Compound	Symmetry	Case	observed	Method	Remark	Result
clean α-Al2O3(0001) slab	-	surface Al atom (bonded to 3 O, and to O of the adsorbate; 0.3 Å above the adsorbate-free surface's top heavy atom; one of 3 alike) beside intact adsorbed Ti(OMe)4, coverage = 0.73/nm2	-	PBEsol ΔSCF on r2SCAN+rVV10 geometries	its lab check passed, but had no case like this	Al 2p3/2 relative binding energy (substrate line set to zero) -0.04 eV
(111) surface of silicon with one Cl atop every top-layer Si atom	-	etch step (*Si)2SiCl2 + F2(g) → (*Si)SiCl2F + *SiF (F2 breaking the Si-Si back bond; once the site has reacted with 1 Cl2), in-plane supercell area: 1.15 nm2	-	r2SCAN+rVV10	not checked against measurements; an adsorbed atom starts beneath the surface; includes the strain of a crowded layer	adsorption energy E_ads prior to reaction, with negative values for exothermic adsorption -0.15 eV
lattice diffusion of Ta in fcc Rh	-	-	-	DFT (PBEsol)	the same calculation in r2SCAN missed its lab check	migration barrier of the Ta_Rh–V_Rh complex 2.12 eV
Pd2Si (dipalladium silicide)	P-62m	-	formation enthalpy = -240 kJ/mol (298 K)	PBEsol on r2SCAN geometries	-	formation energy per atom -0.76 eV/atom
CaF2(111) slab	-	reaction Ca* + pyridine(g) → Ca(py)* (py = pyridine) at a top Ca atom (originally bonded to 7 F), in-plane supercell area: 1.52 nm2	-	r2SCAN+rVV10	not checked against measurements	reaction energy for uptake of the ligand -0.69 eV
an extra S atom in amorphous Ti42Si8N50	-	in one cell, at the highest saddle of the easiest endless path, with nearby atoms N 2.07, Si 2.14, Ti 2.29, Ti 2.55 Å away, without zero-point energy	-	r2SCAN meta-GGA	not checked against measurements; a cell of the glass isn't fully settled; the settled glass's own saddles weren't calculated, which makes the barrier unsure; for H in metallic glasses such barriers are mostly above the measured ones; a learned potential made the glass	permeation activation energy (per atom, referenced to gas-phase triplet S2) 0.55 eV
reaction Ru(Me-amd)2(CO)2* + H* → Ru(Me-amd)(CO)2* + HMe-amd* on Ru(0001)	-	HMe-amd: N,N'-dimethylacetamidine, Me-amd: N,N'-dimethylacetamidinate	-	harmonic transition-state theory on RPBE//rev-vdW-DF2	the saddle is only one stage's, and another may be higher; the barrier may be far too high, as the path may not begin at the reactant's lowest pose; DFT didn't follow the whole path	base-10 logarithm of the per-site forward rate constant in s⁻¹ at 200 °C and unit coverages 2.9; base-10 logarithm of the per-site forward rate constant in s⁻¹ at 300 °C and unit coverages 5.1; base-10 logarithm of the per-site forward rate constant in s⁻¹ at 400 °C and unit coverages 6.7
melt-quenched amorphous InGaZnO4 (quench rate 3 K/ps)	-	20 O atoms (those within 4 Å of the defect) at an O vacancy with one H 4.4 Å away (charge +1; as H on metal; the missing O was bonded to 2 Ga and 1 Zn; the metals nearest to the vacant site are Ga at 1.8 Å, Ga at 2.0 Å, Zn at 2.7 Å, Zn at 2.9 Å and Zn at 3.2 Å)	-	r2SCAN meta-GGA	not checked against measurements; a learned potential made the glass; without the cell's charged background, about 0.2 eV higher per unit of positive charge	average initial-state O 1s BE shift vs. the same atoms in the defect-free cell 0.06 eV
amorphous oxide of In and Ga in the atomic ratio 1:1	-	Ga atom (bonded to 4 O; 3.75 Å from the defect) at an O vacancy (charge +2; the missing O was bonded to 2 In and 1 Ga; nearest metals In at 2.3 Å, In at 2.4 Å, Ga at 3.3 Å, In at 3.4 Å and In at 3.6 Å)	-	r2SCAN meta-GGA	not checked against measurements; a learned potential made the glass; without the cell's charged background, about 0.2 eV higher per unit of positive charge; with the core hole its sign may differ	Ga 1s XPS binding energy shift (initial-state approximation) referenced to the mean of all Ga sites in the defect-free film 0.27 eV; initial-state Ga 1s core-level binding energy shift relative to the same atom in the defect-free structure 0.34 eV
the product complex of the gas-phase ligand exchange GaH2(C2H5) + BH3 → GaH3 + BH2CH2CH3	-	singlet	-	ωB97X-D3(BJ)	-	B–C separation for the bond created by the reaction 1.59 Å; B–C Mayer BO (bond made in the reaction) 1.09
reaction AlH3(N(CH3)3)* → AlH3* + N(CH3)3* on Al/Ir-terminated IrAl(110) precovered with 2.9 PF3 per nm²	-	periodic surface cell of 1.02 square nanometres	-	rev-vdW-DF2	this method missed its lab check on clean surfaces' barriers; only an estimate, as no saddle converged	apparent activation energy relative to the gas-phase reactant -2.39 eV; change in transition-state energy from the clean surface, with both energies relative to the gas 0.38 eV
gas-phase insertion Pt(CH3)2(cod) + SiHCl → Pt(SiHClCH3)(CH3)(cod)	-	cod: 1,5-cyclooctadiene	-	ωB97X-D3(BJ)	-	distance in the product between the formerly bonded Pt and C atoms 3.49 Å; Pt–C Mayer bond order in the product (broken bond) 0.00; product Pt-Si bond length (bond formed by the reaction) 2.29 Å; BO_Mayer(Pt–Si) of the new bond in the product 0.93; product Si-C bond length (bond formed by the reaction) 1.87 Å; BO_Mayer(Si–C) of the new bond in the product 1.12
amorphous InGaZnO_x (In/Ga/Zn molar ratio 2/3/1)	-	O atom (bonded to 3 In and 1 Zn; to 3 In without the defect; 3.33 Å from the defect) at interstitial H (charge -1; as H on metal; nearest metals Zn at 1.6 Å, Ga at 1.7 Å, Ga at 3.2 Å, Ga at 3.5 Å and Zn at 3.6 Å)	-	r2SCAN meta-GGA	such values missed their lab check; a learned potential made the glass; usually not the lowest form at this charge	¹⁷O quadrupolar coupling constant C_Q 1.48 MHz; asymmetry parameter η of the electric field gradient tensor 0.60
W on Ga's site with added H near the interface of amorphous Al2O3 on β-Ga2O3(-201)	-	2.3 Å on the β-Ga2O3 side of interface 1	-	HISS	one site in one model; not checked against measurements	H binding energy at fixed charge state q = 0 (free-atom reference, positive = bound) 1.01 eV; binding energy (positive if bound) relative to a free H atom (Fermi level at the CBM of β-Ga2O3) 1.01 eV
adsorbate-free Cu(111)	-	C atom (bonded to 3 H and N; one of 4 alike) of intact adsorbed SiH2(NMe2)2, coverage = 1.14/nm2	-	r2SCAN ΔSCF on r2SCAN+rVV10 geometries	its lab check passed, but had no case like this; the hole is probably overscreened in this small cell	C 1s core-level binding energy (CLBE, Fermi-level reference, aligned to one measured peak) 285.96 eV
amorphous Ga-Zn oxide (Ga:Zn = 1:5)	-	O vacancy holding one H (charge 0; as H on metal; the missing O was bonded to 1 Ga and 2 Zn; nearest metals Zn at 1.8 Å, Zn at 2.1 Å, Zn at 2.7 Å, Ga at 2.7 Å and Zn at 2.8 Å)	-	r2SCAN meta-GGA	not checked against measurements; a learned potential made the glass; this form is never the stable one in HSE06	overall ESR hyperfine broadening from In, Ga and H nuclei (standard deviation σ) 32.3 mT; rms EPR linewidth ΔB_rms (whole pattern, In, Ga and H hyperfine structure, top-contributing nucleus left out) 1.0 mT; spin-density participation ratio normalised to a cell of about 150 atoms 0.055
amorphous oxide of Ga and Zn in the atomic ratio 1:1	-	Ga atom (bonded to 4 O at 1.79 to 1.88 Å), sample 6, generated by quenching, no defect introduced	-	r2SCAN with semicore states	such values missed their lab check; a learned potential made the glass	⁷¹Ga C_Q -21.5 MHz
polar orthorhombic (Pca21) ZrO2 with Ce on 12.5% of the cation sites	-	epitaxial constraint: polar phase (001), biaxial strain +2%, orientation of lowest energy for this phase, 1 SQS, Zr28Ce4O64	-	r2SCAN+rVV10	not checked against measurements	energy difference from the polar Pca2_1 film, E − E_film(Pca2_1) -11.9 meV per formula unit
Al(acac)I adsorbed on Al/Cu-terminated η2-CuAl(001) (axes b < c < a)	-	acac: acetylacetonate	-	RPBE//rev-vdW-DF2	the same calculation in rev-vdW-DF2 missed its lab check	E_form (ref. Al(s), CH4(g), H2O(g), HI(g), H2(g)) 2.88 eV
m-hafnium dioxide	-	Ta(Hf)–Ca(Hf) complex, ground-state structure at each charge state q	-	r2SCAN meta-GGA	the supercell may bias an open shell's anisotropy; not checked against measurements	P_min (q = -2, EF at VBM), lowest principal value of the elastic dipole tensor Pij (P > 0 for expansion) 4.7 eV; elastic dipole P_mid (intermediate eigenvalue, positive for outward expansion of the crystal), charge -2, EF = VBM 6.2 eV; P1 in the -2 charge state for EF = Ev (elastic dipole principal values ordered P1 ≥ P2 ≥ P3, positive for dilatation of the crystal) 15.2 eV
Zn replacing Al near the interface of an amorphous Al2O3 layer on amorphous InGaZn4O7	-	z = 0.1 Å into a-Al2O3 (z = 0 at interface 2), bonding neighbors: 4 O	-	TASK	one site in one model; one charge is only metastable; the glass itself may hold the carrier; the same calculation in HSE06 missed its lab check	defect level (0/-1) above EV of a-InGaZn4O7 -0.05 eV
otherwise H-terminated AlN(0001)-(2×2) with N adatoms	-	reaction OH* + H* → H2O(g) (recombinative desorption) at an adatom and the nearest rest atom (N-H and Al-OH), 1.00 nm² simulation cell	-	r2SCAN+rVV10	the saddle may be that of another motion	ΔZPE‡ 0.03 eV
adsorbate-free Ir(111)	-	C atom (in C11H10Co2O5; bonded to O and Co; one of 3 alike) of the adsorbed product of the step CCTBA → CO* + C11H10Co2O5* (CCTBA dissociates at its Co-C bond), coverage = 0.98/nm2	-	r2SCAN ΔSCF on r2SCAN+rVV10 geometries	not checked against measurements; the product may have lower forms	initial-state part of the C 1s shift (relative to C bonded to O and Co in gaseous CCTBA, a mean over 6 such atoms, after adding the adsorbate-free surface's work function) 0.46 eV
(C_O + H) near the a-SiO2/a-InGaZnO4 interface (model 2)	-	1.9 angstroms inside the InGaZnO4 (amorphous) from interface 1	-	TASK	one site in one model; a metastable level in HSE06; its depth differs with its charge; the same calculation in HSE06 missed its lab check	defect level (0/-1) above EV of a-InGaZnO4 1.32 eV
P on Si's site near the interface of SiO2 on the polar faces of 4H-SiC	-	2.3 Å into the amorphous SiO2 from interface 2, the C face, (000-1), of 4H-SiC against SiO2, at a site bonded to 1 C + 3 O, Fermi level at the VBM of 4H-SiC, against black P and Si	-	r2SCAN meta-GGA	one site in one model; not checked against measurements	E^f (q = 0) 4.37 eV; E^f (q = -1) 6.23 eV
zeta-niobia	-	Cr(i) center	-	r2SCAN with HSE06 band edges	a lower state may be missing; an unsure finite-size correction	zero-phonon line for electron capture in charge state +4 2.31 eV; E_rel (e⁻ capture at q = +4) 0.98 eV; average phonon energy ⟨ħω⟩ for electron trapping at a defect of charge +4 70 meV; lower bound on the electron–phonon coupling strength (Huang–Rhys S) for electron capture at defect charge +4 14.0; classical electron capture barrier ΔEb (initial charge +4) 0.45 eV; luminescence band width at 300 K for capture of an electron by the defect with charge +4 0.66 eV
intermediate of the gas-phase silylation Ir(EtCp)(CO)2 + SiH4 → Ir(SiH3)(CO)2 + EtCpH	-	singlet, whose only reacting bonds are the old Ir-C and the new Ir-Si; EtCpH: 1-ethylcyclopentadiene	-	ωB97M-V//ωB97X-D3(BJ)	not checked against measurements	enthalpy relative to the separated reactants at 298 K 15.9 kJ mol⁻¹
rock salt ZnO with Li on 4.17% of the cation sites and compensating vacancies on 2.08% of the O sites	-	stress-free, one quasi-random Zn46Li2O47 cell	-	r2SCAN+rVV10	-	CN_eff(Zn) 5.9; mean bond length at Zn sites 2.118 Å; CN_eff(Li) 5.3; mean bond length at Li sites 2.125 Å; CN_eff(O) 5.9; mean bond length at O sites 2.119 Å
Al(CH3CH(CH2)CH3)Cl* and Cl* formation from Al(CH3CH(CH2)CH3)Cl2* on the RuAl(110) surface terminated by aluminum and ruthenium	-	-	-	harmonic transition-state theory on RPBE//rev-vdW-DF2	-	log10 k_fwd (s⁻¹) at 200 °C 10.0; log10 k_fwd (s⁻¹) at 300 °C 10.5; log10 k_fwd (s⁻¹) at 400 °C 10.9; log₁₀(k_−1/s⁻¹), reverse step, per site with θ = 1 for each reacting adsorbate, T = 300 °C 11.4; log10 of the reaction probability per incident gas molecule at 300 °C -0.2
gas-phase ligand-exchange reaction SiF4 + TiCl4 → SiClF3 + TiCl3F	-	-	-	ωB97X-D3(BJ)	-	d(Si–Cl) of the new bond in the first product 2.00 Å; Mayer bond order (MBO) of the newly formed Si–Cl bond in the first product 1.28; Hirshfeld charge q(Si) in the first product 0.59 e; r_Ti–F (new bond in product 2) 1.73 Å; Mayer bond order of the new Ti-F bond in the second product 1.03; q(Ti) (Hirshfeld, second product) 0.52 e
reactant complex of the gas-phase protolysis ScCp2Cl + HCOOH → Sc(HCOO)CpCl + CpH	-	singlet spin state	-	ωB97X-D3(BJ)	-	Sc–C distance (bond broken in the reaction) 2.45 Å; Mayer bond order of the Sc–C bond broken in the reaction 1.86; H–O distance (bond broken in the reaction) 1.02 Å; Mayer bond order of the H–O bond broken in the reaction 0.81; Sc–O separation for the bond created by the reaction 2.22 Å; Sc–O Mayer BO (bond made in the reaction) 0.32
the reaction SiF* → F* + Si* on Si-terminated ZrSi2(021) (axes c < a < b)	-	-	-	harmonic transition-state theory on rev-vdW-DF2	this method missed its lab check on barriers	log10 k_fwd (s⁻¹) at 200 °C 1.3; log10 k_fwd (s⁻¹) at 300 °C 3.3; log10 k_fwd (s⁻¹) at 400 °C 4.7; log₁₀(k_−1/s⁻¹), reverse step, per site with θ = 1 for each reacting adsorbate, T = 300 °C 3.6